Simulation summary

## PtAu5 (space group C2/m)
r²SCAN results
interband ε2 at 0.5 eV: 32
interband ε2 at 0.75 eV: 23
interband ε2 at 1 eV: 23
interband ε2 at 1.25 eV: 17
interband ε2 at 1.5 eV: 15
interband ε2 at 2 eV: 12